Simulation summary

compound, space group, case, theory, remark, result
SrPt5, P6/mmm, r2SCAN structure, DFT-HSE06, -, Sharvin conductance per unit area through the (0001) plane 0.677 ×10¹⁵ S/m²; Sharvin conductance per unit area through the (10-10) plane 0.481 ×10¹⁵ S/m²; Sharvin conductance per unit area through the (11-20) plane 0.492 ×10¹⁵ S/m²; Sharvin conductance per unit area through the (10-11) plane 0.658 ×10¹⁵ S/m²
non-polar orthorhombic (Pbcn) Hf0.5Zr0.5O2 with Ti on 25% of the cation sites, -, "stress-free, one quasi-random Hf12Zr12Ti8O64 cell", r2SCAN+rVV10, not checked against measurements, total energy relative to the ferroelectric orthorhombic phase (Pca21) 0.1 meV per formula unit
(101) surface of α-cristobalite SiO₂ with a single-silanol density of 4.9 nm⁻², -, "C atom (in C2H5Zn; bonded to 2 H, C and Zn) of the adsorbed product of the step O-SiMe3* + ZnEt2 → O-ZnEt* + SiMe3Et (earlier: SiMe3(NMe2) binds at O-H and loses NMe2 as HNMe2), adsorbed at an areal density of 0.61/nm²", r2SCAN on r2SCAN+rVV10 geometries, the product may have lower forms, "atoms-in-molecules (AIM) charge on C in the ground state -0.20 e; Q_Bader of C (final state, incl. core-hole charge) -1.12 e; ΔN_Bader of the adsorbate (core-hole state minus ground state, overestimates charge transfer) 0.16"
C40 VSi2, P6222, -, r2SCAN + Boltzmann transport, this method missed its lab check, "electrical resistivity due to phonon scattering at 673 K, current along a 151 uOhm cm; phonon-limited electrical resistivity along c at 673 K 72.0 uOhm cm; ρ_ph,avg at 673 K (average over directions) 111 uOhm cm"
amorphous oxide of In and Ga in the atomic ratio 3:1, -, "H atom (of a hydroxyl; nearest O at 0.979 and 1.91 Å; its O has In at 2.17 Å (which has 6 O), Ga at 2.17 Å (6 O), In at 2.34 Å (5 O)) at an O vacancy holding two H (charge +2; as one H on metal and a hydroxyl; the missing O was bonded to 3 In; nearest metals In at 1.8 Å, In at 2.2 Å, In at 2.3 Å, In at 3.7 Å and In at 3.7 Å)", LAK on r2SCAN geometries, "such values missed their lab check, which had only other elements; a learned potential made the glass", C_Q(²H) 0.256 MHz; electric-field-gradient (EFG) asymmetry η 0.04
bare amorphous InGaZnO4, -, surface Zn atom (bonded to 3 O; 3.0 Å below the surface's top heavy atom), r2SCAN ΔSCF on r2SCAN+rVV10 geometries, "its lab check passed, but had no case like this; one small patch, and a learned potential made the glass", Zn 2p3/2 CLS relative to the substrate component 0.32 eV; Zn 2p3/2 initial-state shift vs. the substrate line 0.18 eV; final-state (screening) contribution to the Zn 2p3/2 binding energy shift from the substrate line 0.14 eV
GaN(0001) with OH and H₂O coadsorbed in a 3:1 ratio and occupying all top-layer Ga sites, -, "band of the torsion of OH bonded to Ga (mixed with the Ga-O stretch of OH2 bonded to Ga; the 3rd highest in wavenumber of 4 such; 2 modes per cell), cell covering 1.0 square nanometres", r2SCAN+rVV10, not checked against measurements; the slab has an unscreened polarization field, I_IR per cell (E ⊥ surface) 2.9 km/mol
La₆Ge₃I₅, No. 12, "relaxed using the r2SCAN functional, b the shortest axis and a the longest", DFT-PBEsol, "without dispersion, so weakly bound layers or chains may lie too far apart", average Fermi velocity 4.15 ×10⁵ m/s
amorphous Al₂O₃ surface with an OH density of 7.2 nm⁻², -, "reaction OH* + PhPO3H2 → C6H6O3P* + H2O (PhPO3H2 = phenylphosphonic acid), lateral cell area 1.11 nm², under 10 Pa of gas", transition-state theory on r2SCAN+rVV10, this method missed its lab check on sticking probabilities; one patch of a glass that a learned potential made; the slab has a lower form; with estimated vibrations, common logarithm of the rate coefficient for the reverse process (per second) at 250 °C 9.2; log10 of the reaction probability at 250 °C 0.0
rutile germania, -, "(N_O–N_O) defect complex, charge state +2", DFT-r2SCAN, such values missed their lab check, "ΔE_B(O 1s) w.r.t. perfect bulk (initial-state approx., 1 atom, 2.6 Å from defect center) 0.50 eV; ΔE_B(O 1s) w.r.t. perfect bulk (initial-state approx., 1 atom, 2.7 Å from defect center) 0.38 eV; ΔE_B(Ge 2p) w.r.t. perfect bulk (initial-state approx., 1 atom, 2.9 Å from defect center) 0.90 eV; O 1s BE shift vs. the defect-free crystal in the initial-state approximation (single atom 3.2 Å from the defect centre, 3rd highest in value of 3 environments at this distance) 0.94 eV; O 1s BE(defective) − BE(pristine), initial state only, single atom, 2nd highest value of 3 kinds of site at 3.2 Å from the defect centre 1.16 eV; initial-state O 1s core-level binding-energy shift relative to the perfect crystal (single atom 3.2 Å from the defect center, highest value among 3 inequivalent sites at that distance) 1.39 eV"
the gas-phase dissociation iPr-amd⁻ → (CH3)2CHNC(CH3)NC(CH3)2⁻ + H, -, "parent molecule: the neutral radical of the N,N'-diisopropylacetamidinato ligand", ωB97M-V//ωB97X-D3(BJ), not checked against measurements, dissociation energy at 0 K 3.55 eV
4H-SiC, P63mc, "vacancy of Si next to interstitial F, 4H polytype, charge -2, spin 1/2, on the quasi-cubic site of Si, about Cs symmetry, nucleus: Si with 4 C at 1.83 to 1.90 Å, 1.83 Å from the atom with the most spin", PBEsol on HSE06 geometries, the isotropic part lacks core polarization, Fermi-contact hyperfine coupling a for silicon-29 20.6 MHz; b(²⁹Si) (A∥ = a + 2b) 0.72 MHz
180°-twisted ZrSe₂ bilayer shifted halfway from AbC AcB to AbC BaC stacking, -, "strain: +2% biaxial, stacking order: bottom → top, anions: uppercase", optB86b-vdW, not checked against measurements; sensitive to the choice of valence shells, total energy minus that of the AbC AcB-stacked structure 13.57 meV per unit cell; interlayer separation measured between the facing planes of atoms 3.165 Å
otherwise H-saturated Si(110) surface, -, "band of the scissor of AsH2 bonded to Si (one mode per cell) at the reacting site after the step AsH3(g) → AsH2* + H* (at two bonded surface atoms (bare Si and bare Si)), cell covering 1.3 square nanometres", r2SCAN+rVV10, "not checked against measurements; this method's intensities are noisy on Si and Ge, and weak ones by twofold or more; the product may have lower forms", I_IR per cell (E ⊥ surface) 0.0 km/mol
B-Ta2O5, C2/c, Pt on Ta's site, r2SCAN with HSE06 band edges, "not converged with the cell's size; spin-orbit coupling matters here, and is left out; less sure for a partly filled d or f shell; the carriers may be the host's own; a charge may not be stable; the host's gap is unsure", (3+/2+) triple donor level above the valence band 0.52 eV; (3+/2+) triple donor level below the conduction band 4.23 eV
gas-phase reaction Si(iBu)(NMe2)3 → Si(NMe2)3 + iBu, -, -, a collision-limit estimate on ωB97M-V//PBE0-D3(BJ), not checked against measurements, log10 of the upper limit to the high-pressure-limit rate constant (s⁻¹) at 200 °C -20.5; log10 of the upper limit to the high-pressure-limit rate constant (s⁻¹) at 300 °C -13.2; log10 of the upper limit to the high-pressure-limit rate constant (s⁻¹) at 400 °C -8.0